DFT results

When tetragonal MoBaO₂F [P4/mmm, No. 123] is calculated with GGA-PBE, the magnetic moment per atom is 0.00 Bohr magnetons per atom.
When cubic ZnNi₂Hf [Fm-3m, No. 225] is calculated with r²SCAN, the G-modulus is 52 GPa and the Young's modulus is 141 GPa.
We ran vdW-DF3-opt2 on NbSeSCl2 [P-1] and found that its E_form is -1.13 eV/atom.
When C3S2Cl4 [Pc] is calculated with r2SCAN+D4, the density is 1.97 g/cc and the decomposition energy (negative if stable) is 146 meV per atom.